r²SCAN+rVV10 gives monoclinic (P21/c) ZrO2 with Mg on 3.12% of the cation sites and compensating vacancies on 1.56% of the O sites (clamped to the polar phase's (001) plane at 0% biaxial strain, in its own lowest orientation, one quasi-random Zr31MgO63 cell) (remark: not checked against measurements) a pseudocubic lattice parameter, shortest axis of 5.059 Å, an intermediate pseudocubic lattice constant of 5.261 Å and a longest pseudocubic axis of 5.287 Å.
HISS predicts that O vacancy near the amorphous HfO$_2$/amorphous In$_3$GaZn$_2$O$_8$ interface (2.8 Å into the amorphous In3GaZn2O8 from interface 2, total charge +1, reaction: H in the O vacancy → the vacancy + H on a nearby anion) (remark: one path at one site in one model; the products have a lower arrangement; not checked against measurements) has an E$_{TS}$ − E$_{FS}$ of 1.05 eV.
r²SCAN+rVV10 gives the etch step *Ga + *NH2 + HBr(g) → *Ga-Br + NH3(g) (HBr turning NH2 into NH3) on GaN(10-10), with one NH2 on each top Ga and one H on each top N (0.99 nm² cell) a highest occupied orbital energy of the initial slab on the absolute vacuum scale of -5.09 eV, a pre-reaction lowest unoccupied energy level of the slab with respect to vacuum of -2.53 eV, an E$_{HOMO}$ − E$_{vac}$ of the slab (after the step, any gaseous product desorbed) of -5.53 eV and a lowest unoccupied energy level of the slab relative to vacuum after the reaction step and removal of any gaseous product of -2.95 eV.
ωB97M-V//ωB97X-D3(BJ) predicts that the gas-phase dissociation SiF2Br⁺ → SiFBr + F⁺ (remark: not checked against measurements) has a ΔE$_{diss}$(0 K) of 13.55 eV.
DD-PBE0 on HSE06 geometries gives C on O's site in monoclinic HfO2 (P21/c) (charge +3, spin 1/2, on the O site with 3 Hf at a mean 2.08 Å, about C1 symmetry, nucleus: C with 2 O at 1.38 to 1.40 Å and 3 Hf at 2.31 to 2.63 Å, part of the defect and with the most spin) a carbon-13 contact hyperfine coupling of 90.8 MHz, an axial component b of the carbon-13 hyperfine tensor (A∥ = a + 2b) of 59.4 MHz and an atomic spin population (Voronoi partitioning) of 0.542 electrons.
LDA gives O-deficient monoclinic ZrO$_2$ (P21/c) with 6.25% of O sites vacant and uncompensated (stress-free, Zr32O60 cell) (remark: not checked against measurements) an energy relative to the polar orthorhombic Pca2_1 phase of -26.4 meV per formula unit.
ωB97M-V//PBE0-D3(BJ) predicts that the gas-phase reaction ZnMe(StBu) → ZnMe(SH) + Me2C=CH2 (remark: not checked against measurements) has a ΔH^‡(298 K), single step of 236.6 kJ/mol, a ΔG^‡ for one step at 298 K, 1 bar of 230 kJ/mol, a ΔG^‡ for one step at 500 K, 1 bar of 225 kJ/mol and a ΔG^‡ for one step at 700 K, 1 bar of 222 kJ/mol.
scalar-relativistic ωB97M-V gives a free pair of neutral argon and selenium atoms (lowest electronic state found, head-on collision, by centre-of-mass energy) (remark: not checked against measurements) a r$_{min}$ at 1000 eV of 0.528 Å and a r$_{min}$ at 3000 eV of 0.3535 Å.
ωB97M(2)//PBE0-D3(BJ) gives the gas-phase reaction Hf(NH2)(OMe)3 → Hf(NH2)(OMe)2 + OMe (remark: not checked against measurements) a BDE at 298 K of 486.4 kJ/mol.
HISS gives O vacancy near the amorphous ZrO$_2$/amorphous Al$_2$O$_3$ interface (4.1 Å into the amorphous ZrO2 from interface 2, at a site bonded to 3 Zr, Fermi level at the VBM of amorphous ZrO2, against O2 molecules) (remark: one site in one model; not converged with the cell's size; not checked against measurements) an E$_f$ (q = +1) of 1.27 eV and an E$_f$ (q = 0) of 6.24 eV.
PBE0-D3(BJ)//ωB97X-D3(BJ) gives the electron-induced loss of a singly charged fluorine cation from gas-phase GeF$_2$(OH) leaving neutral GeF(OH) and 2 free electrons (remark: not checked against measurements) a thermodynamic threshold (T = 0 K) of 20.37 eV.
PBEsol predicts that the band of the Si-O stretch of OH bonded to Si (mixed with the motion of the slab's own bonds; bend of OH bonded to Si; 3 modes per cell) at the reacting site after the step Hf-O-H* + HfCl4 → Hf-O-HfCl3* + HCl (earlier: HfCl4 binds at O-H and loses Cl as HCl, then H2O replaces the grafted group's Cl with OH, releasing HCl (three times)) on α-cristobalite SiO$_2$(101) with a single-silanol density of 4.9 nm⁻² (1.6 nm² cell) (remark: the product may have lower forms) has an average bond length for the stretching mode of 1.626 Å.
HSE06 gives substitutional K in c-Si (with the pure elements as reservoirs) (remark: not checked against measurements) a defect formation enthalpy with the Fermi energy at midgap of 5.10 eV, a favoured charge state with the Fermi energy at the middle of the band gap of 0.00 e, a defect formation energy of the +1 charge state for E$_F$ at the valence band edge of 4.64 eV and a defect formation energy of the 0 charge state for E$_F$ at the valence band edge of 5.10 eV.
ωB97M-V//ωB97X-D3(BJ) predicts that the gas-phase dissociation ZrF(NMe2) → ZrF + NMe2 (remark: not checked against measurements; a ground state's spin is unsure) has a bond strength (BDE, 0 K) of 3.67 eV.
PBEsol ΔSCF on r²SCAN+rVV10 geometries gives an O atom (bonded to C, and to Ti of the surface; accepting an H bond from O) of intact adsorbed hexafluoroacetylacetone (enol) on (111) face of TiN with a full O adlayer, one-third H-capped, occupying the positions of the missing next N layer (coverage 1.08 per nm²) (remark: not checked against measurements; an idealized termination; a bond of the surface opens) a core-level O 1s binding-energy shift (relative to O bonded to C in gaseous Hhfac, after adding the adsorbate-free surface's work function) of -3.79 eV.
HSE06 + Boltzmann transport with a constant mean free path gives SrPdIn (Pnma, #62) (r2SCAN structure, axes b < a < c) (remark: the same calculation in r2SCAN missed its lab check; so anisotropic that a polycrystal's value can lie far from the mean) an ordinary low-field Hall coefficient R$_H$ for B ∥ a at 295 K (negative for electrons) of 3.05 ×10⁻¹⁰ m³/C, a normal Hall coefficient at 295 K (low field along b, negative for n-type conduction) of -4.31 ×10⁻¹⁰ m³/C, a low-field ordinary Hall coefficient R$_H$ at 295 K for B ∥ c of 3.09 ×10⁻¹⁰ m³/C and a direction-averaged ordinary low-field Hall coefficient R$_H$ at 295 K (negative for electrons) of 0.607 ×10⁻¹⁰ m³/C.